Simulation summary

According to r2SCAN meta-GGA, tetragonal Hf₂GeAs [P4/mmm] has a partial DOS of Hf 5d states at EF per eV and Hf atom of 0.53, a partial DOS of Ge 4s states at EF per eV and Ge atom of 0.007, a partial DOS of Ge 4p states at EF per eV and Ge atom of 0.16, a partial DOS of As 4s states at EF per eV and As atom of 0.009 and a partial DOS of As 4p states at EF per eV and As atom of 0.099. According to r2SCAN meta-GGA, orthorhombic ytterbium palladium silicide (YbPd₂Si) [Pnma] has a density of 9.90 g/cc. According to r2SCAN+rVV10 shifted to the HSE06 gap, RbOsCl6 [R-3m] has a static index of refraction (electronic only) of 2.14, an electronic dielectric constant of 4.58, a 589 nm refractive index of 2.55, a zero-frequency electronic birefringence Δn(0) of 0.025, a birefringence Δn at 589 nm of 0.151 and an energy at which direct absorption first reaches 1 per micrometre of 2.24 eV. According to r2SCAN meta-GGA, tetragonal Sc₅NbZn₄ intermetallic [P4/mmm] has a spectral reflectance R(λ) at 450 nm of 48 %, a spectral reflectance R(λ) at 550 nm of 47 %, a spectral reflectance R(λ) at 633 nm of 48 % and a spectral reflectance R(λ) at 650 nm of 49 %. According to r2SCAN meta-GGA, orthorhombic strontium nickel phosphide (SrNi₁₀P₆) [Pnma] has a ρλ along the worst axis of 47.0 ×10⁻¹⁶ Ω m². At the r2SCAN meta-GGA level, tetragonal ScCrIr₄Ga₂ intermetallic [P4/mmm] shows a largest magnetic moment from the spin density integrated over an atomic sphere of 2.43 μB. According to r2SCAN+U, monoclinic titanium vanadium oxide (TiV₂O₆) [Cm] has an effective mass of electrons along the crystallographic b axis of 3.2 m₀, an electron effective mass me* at 33° from a of 9.6 m₀ and an electron effective mass at 33° from the normal to the ab plane of 44 m₀. At the r2SCAN+U+rVV10 level, tetragonal silver copper bromide (Ag₅CuBr₈) [I4̄] shows a theoretical Eg of 0.00 eV. According to r2SCAN meta-GGA, Bi2NpO6 [Pnnm] has an electron effective mass mn* (density of states) of 6.2 m₀, an effective density of states for electrons at room temperature of 3.9e+20 cm⁻³, a splitting between the lowest CB and the next like-spin CB of 0.00 eV, an opposite-spin CB edge relative to the overall CB minimum of 0.11 eV, a mdh* of 19 m₀ and an effective density of states at the valence band edge at room temperature of 2.1e+21 cm⁻³. At the r2SCAN meta-GGA level, rhombohedral MgZn₇Ga₁₂ intermetallic [R3̄] shows a small-sphere absorption in water over the 400–700 nm range of 4.7 μm²/μm³ and a small-sphere absorption in water over the 700–1350 nm range of 1.3 μm²/μm³. According to r2SCAN+rVV10, trigonal Ba₃Sr₂Mg₂Au₄ intermetallic [P3̄m1] has a total DOS at the Fermi energy calculated with SOC of 0.66 per eV per atom. According to HSE06 hybrid DFT, rhombohedral strontium calcium vanadium oxide (Sr₂CaV₂O₈) [R3̄m] has a theoretical min. direct gap of 5.46 eV and a theoretical Eg (with SOC) of 5.24 eV.